ωB97M-V//ωB97X-D3(BJ) gives the Si(NH2) + Cl⁺ dissociation channel of isolated SiCl(NH2)⁺ (remark: not checked against measurements) a 0 K dissociation energy of 8.58 eV.
ωB97M-V//ωB97X-D3(BJ) gives the gas-phase dissociation W(O)Me⁻ → WO + CH3⁻ (remark: not checked against measurements; a ground state's spin is unsure) a 0 K dissociation energy of 4.01 eV.
ωB97M-V//ωB97X-D3(BJ) gives the La(SiH3)Cl + Cl⁺ dissociation channel of isolated La(SiH3)Cl2⁺ (remark: not checked against measurements) a 0 K dissociation energy of 10.66 eV.
ωB97M-V//ωB97X-D3(BJ) predicts that the fragmentation of gaseous CoI⁺ to Co⁺ and neutral I (remark: not checked against measurements; includes a large, rough spin-orbit shift) has a 0 K dissociation energy of 1.79 eV.
ωB97M-V//ωB97X-D3(BJ) predicts that the gas-phase dissociation IrO2H2⁻ → IrO2H⁻ + H (remark: not checked against measurements; a ground state's spin is unsure) has a 0 K dissociation energy of 1.74 eV.
ωB97M-V//ωB97X-D3(BJ) predicts that the NH2⁻ + Ge(NH2)2 fragmentation channel of gas-phase Ge(NH2)3⁻ (remark: not checked against measurements) has a 0 K dissociation energy of 2.26 eV.
ωB97M-V//ωB97X-D3(BJ) gives the gas-phase dissociation SiCl2(OiPr)⁻ → SiCl(OiPr) + Cl⁻ (remark: not checked against measurements) a 0 K dissociation energy of 1.68 eV.
ωB97M-V//ωB97X-D3(BJ) predicts that the gas-phase dissociation WOF4(OMe2)⁺ (in loosely held pieces) → WF4(OMe2) + O⁺ (remark: not checked against measurements) has a 0 K dissociation energy of 10.56 eV.